Task: estimate the DFT (r2SCAN) result for Y₂Au₆Al₃ (R-3c, #167).
Answer: colour CIELAB (L*) 77, colour CIELAB (a*) 5, colour CIELAB (b*) 5 and colour CIELAB (C*) 8

Task: estimate the DFT (r2SCAN) result for Ta₄Au₂CN (P-3m1, #164).
Answer: colour CIELAB (L*) 78, colour CIELAB (a*) 2, colour CIELAB (b*) 4 and colour CIELAB (C*) 4

Task: estimate the DFT (r2SCAN) result for Ca₃Au₄In₂Ga₂ (P-3m1, #164).
Answer: colour CIELAB (L*) 80, colour CIELAB (a*) 0.00, colour CIELAB (b*) -4 and colour CIELAB (C*) 4

Q: What does DFT (r2SCAN) give for Pt₂GeSi (Pmc2₁, #26)?
A: The colour CIELAB (L*) is 73, the colour CIELAB (a*) is 2, the colour CIELAB (b*) is -5 and the colour CIELAB (C*) is 5.

Q: What does DFT (r2SCAN) give for Sr3Ni2In3 (Cmcm)?
A: The colour CIELAB (L*) is 80, the colour CIELAB (a*) is 0.00, the colour CIELAB (b*) is 3 and the colour CIELAB (C*) is 4.

Q: What does DFT (r2SCAN) give for ZrTaNb₁₄ (Cmmm, #65)?
A: The colour CIELAB (L*) is 78, the colour CIELAB (a*) is 2, the colour CIELAB (b*) is -2 and the colour CIELAB (C*) is 3.

Task: estimate the DFT (r2SCAN) result for Ru2ZnSi (Cmcm).
Answer: colour CIELAB (L*) 80, colour CIELAB (a*) 2, colour CIELAB (b*) 4 and colour CIELAB (C*) 4

Task: estimate the DFT (r2SCAN) result for Nb₄AuGeC₂ (P-6m2, #187).
Answer: colour CIELAB (L*) 76, colour CIELAB (a*) 5, colour CIELAB (b*) 1 and colour CIELAB (C*) 5

Q: What does DFT (r2SCAN) give for YCuZn (P-62m, #189)?
A: The colour CIELAB (L*) is 77, the colour CIELAB (a*) is -3, the colour CIELAB (b*) is -4 and the colour CIELAB (C*) is 5.

Task: estimate the DFT (r2SCAN) result for Ta₅Nb₄Rh (P4/mmm, #123).
Answer: colour CIELAB (L*) 80, colour CIELAB (a*) 4, colour CIELAB (b*) 8 and colour CIELAB (C*) 9

Q: What does DFT (r2SCAN) give for U₂Mn₂C₃ (C2/m, #12)?
A: The colour CIELAB (L*) is 79, the colour CIELAB (a*) is 0.00, the colour CIELAB (b*) is 4 and the colour CIELAB (C*) is 4.

Task: estimate the DFT (r2SCAN) result for MgZr₃Al (Cmcm, #63).
Answer: colour CIELAB (L*) 80, colour CIELAB (a*) -1, colour CIELAB (b*) 4 and colour CIELAB (C*) 4

Task: estimate the r2SCAN+rVV10 result for SrCa₂YSe₄ (P2/m, #10).
Answer: colour CIELAB (L*) 37, colour CIELAB (a*) -1, colour CIELAB (b*) -13 and colour CIELAB (C*) 13

Task: estimate the DFT (r2SCAN) result for La3Rh4Si4 (Immm).
Answer: colour CIELAB (L*) 71, colour CIELAB (a*) 6, colour CIELAB (b*) -3 and colour CIELAB (C*) 7

Task: estimate the DFT (r2SCAN) result for Ta3MoFe2 (P4/mmm).
Answer: colour CIELAB (L*) 82, colour CIELAB (a*) -2, colour CIELAB (b*) 3 and colour CIELAB (C*) 4

Task: estimate the DFT (r2SCAN) result for Sc₄C₂BiAs (P-6m2, #187).
Answer: colour CIELAB (L*) 75, colour CIELAB (a*) -5, colour CIELAB (b*) 3 and colour CIELAB (C*) 6

Q: What does DFT (r2SCAN) give for CrMn₂Co (P4/mmm, #123)?
A: The colour CIELAB (L*) is 77, the colour CIELAB (a*) is 0.00, the colour CIELAB (b*) is -1 and the colour CIELAB (C*) is 1.

Task: estimate the DFT (r2SCAN) result for TaCo₅ (Cmmm, #65).
Answer: colour CIELAB (L*) 82, colour CIELAB (a*) 0.00, colour CIELAB (b*) -1 and colour CIELAB (C*) 1

Q: What does DFT (r2SCAN) give for Ca₅Zn₂Sn₅ (Immm, #71)?
A: The colour CIELAB (L*) is 78, the colour CIELAB (a*) is 1, the colour CIELAB (b*) is -3 and the colour CIELAB (C*) is 3.

Q: What does DFT (r2SCAN) give for IrZn₃ (I4/mmm, #139)?
A: The colour CIELAB (L*) is 71, the colour CIELAB (a*) is 2, the colour CIELAB (b*) is 1 and the colour CIELAB (C*) is 2.

Task: estimate the DFT (r2SCAN) result for Pt₉Cu₂In (P4/mmm, #123).
Answer: colour CIELAB (L*) 86, colour CIELAB (a*) -1, colour CIELAB (b*) 4 and colour CIELAB (C*) 4

Q: What does DFT (r2SCAN) give for Sc₃Ag₄Zn₄ (Immm, #71)?
A: The colour CIELAB (L*) is 80, the colour CIELAB (a*) is 2, the colour CIELAB (b*) is 9 and the colour CIELAB (C*) is 9.

Q: What does DFT (r2SCAN) give for IrPd₂Sn₄ (R-3m, #166)?
A: The colour CIELAB (L*) is 80, the colour CIELAB (a*) is -2, the colour CIELAB (b*) is -1 and the colour CIELAB (C*) is 2.

Q: What does DFT (r2SCAN) give for Rh2Ta9S6 (P-62m)?
A: The colour CIELAB (L*) is 75, the colour CIELAB (a*) is 3, the colour CIELAB (b*) is 1 and the colour CIELAB (C*) is 4.